DFT (r2SCAN) gives a Ga atom (bonded to 5 O; 3.88 Å from the defect) at an O vacancy holding two H (charge +2; as one H on metal and a hydroxyl; the missing O was bonded to 3 Ga; nearest metals Ga at 1.8 Å, Ga at 1.8 Å, Ga at 2.3 Å, Ga at 2.9 Å and Ga at 3.3 Å) in amorphous Ga2O3 (remark: such values missed their lab check; a learned potential made the glass) a quadrupole coupling C_Q of ⁷¹Ga of -31.0 MHz and a field-gradient asymmetry η of 0.21. DFT (r2SCAN) gives a Ga atom (bonded to 4 O; 3.90 Å from the defect) at interstitial H (charge -1; as H on metal; nearest metals In at 1.8 Å, In at 2.0 Å, In at 2.1 Å, Ga at 3.2 Å and In at 3.5 Å) in amorphous In-Ga-O with In:Ga = 2:1 (remark: such values missed their lab check; a learned potential made the glass; usually not the lowest form at this charge) a quadrupole coupling C_Q of ⁷¹Ga of 19.5 MHz and a field-gradient asymmetry η of 0.84. LAK on r2SCAN geometries predicts that a Ga atom (bonded to 4 O; 3.31 Å from the defect) at an O vacancy holding one H (charge +1; as H on metal; the missing O was bonded to 2 In, 1 Ga and 1 Zn; nearest metals Ga at 1.9 Å, Zn at 2.1 Å, In at 2.3 Å, In at 2.7 Å and In at 3.2 Å) in amorphous indium gallium zinc oxide with an atomic ratio of In:Ga:Zn = 3:2:1 (remark: such values missed their lab check; a learned potential made the glass; the sign means little, as η is near 1) has a quadrupole coupling C_Q of ⁷¹Ga of 18.8 MHz. LAK on r2SCAN geometries gives a Ga atom (bonded to 4 O; 2.89 Å from the defect) at an O vacancy with one H 2.6 Å away (charge -1; as H on metal; the missing O was bonded to 1 In and 2 Ga; the metals nearest to the vacant site are Ga at 1.4 Å, In at 1.9 Å, Ga at 2.1 Å, Zn at 3.1 Å and Ga at 3.4 Å) in amorphous In-Ga-Zn oxide (In:Ga:Zn = 1:4:1) (remark: such values missed their lab check; a learned potential made the glass; metals trap two of the electrons, and in HSE06 such forms are almost never as stable as charge +1) a quadrupole coupling C_Q of ⁷¹Ga of 15.5 MHz.